Computed values

Li solute at the Σ9(114)[1-10] STGB in bcc Mo (segregation site: most open Mo, boundary area per solute atom = 0.84 nm²) was studied in r²SCAN (remark: this method missed its lab check), where its segregation energy ΔE_seg from a bulk Mo substitutional site (negative if bound) equals -0.72 eV.